Computed values

At the GGA-PBEsol level, Ba2ScTaO6 (P4/mmm) (+1.5% uniaxial strain along [100], other dimensions held) shows a lowest zone-centre optic mode frequency (negative when imaginary) of -140.1 cm^-1.